Compound  Symmetry  Case  Theory  Remark  Result
HfFe$_{4}$Zr  No. 216  +2% [001] uniaxial strain, lateral dimensions fixed  DFT-PBEsol  -  density of states within about 0.2 eV of the Fermi energy 0.820 states/eV per atom; spin polarization ratio near the Fermi energy -13.14 %; maximum local spin moment 1.755 μ_B; MCA energy (positive for easy-axis anisotropy) 0.007 meV/atom; magneto-crystalline anisotropy energy (MAE) per volume (positive values favour an easy axis) 0.079 MJ/m³; orbital magnetic moment of the most magnetic element 0.048 μ_B
Zn$_{4}$NiMnGa$_{2}$  No. 123  -  HISS  not the ground state  density of states within about 0.2 eV of the Fermi energy 0.248 states/eV per atom; spin polarization ratio near the Fermi energy -19.06 %; maximum local spin moment 4.423 μ_B
Ti$_{3}$Sb  No. 63  -  hybrid DFT (HSE06)  -  density of states within about 0.2 eV of the Fermi energy 0.717 states/eV per atom
Ca2CrI6  P-31m  at 1 GPa  PBEsol+SOC  -  density of states within about 0.2 eV of the Fermi energy 0.511 states/eV per atom; maximum local spin moment 3.666 μ_B; largest orbital moment magnitude on any atom 0.039 μ_B